Compound; Space group; Method; Bulk modulus K [GPa]
Ti3Ta2Nb7; No. 71; DFT-r2SCAN; 160
V3Ru3Pt2; No. 47; DFT-r2SCAN; 255
Sr2CoHfO6; No. 123; r²SCAN+U; 165
C10H18O6; No. 14; r²SCAN+rVV10; 17
Sc2CoAl3; No. 194; DFT-r2SCAN; 109
NiAu2GaO4; No. 164; r²SCAN+U; 176
CaMn(SeO4)2; No. 119; r²SCAN+U; 82
Sr4CaFe2O6S2; No. 115; DFT-r2SCAN; 86
Mg6Bi2AsN; Fm-3m; DFT-r2SCAN; 62
SrRhPtSi2; No. 119; DFT-r2SCAN; 99
CaCrAs2; R-3m; DFT-r2SCAN; 71
Sr8Rh2P; No. 12; DFT-r2SCAN; 24
La2Ir4ZnP3; No. 115; DFT-r2SCAN; 181
Ta5Rh; No. 12; DFT-r2SCAN; 223
BaAgF4; No. 15; DFT-r2SCAN; 31
YPt5Sb; P4/mmm; DFT-r2SCAN; 180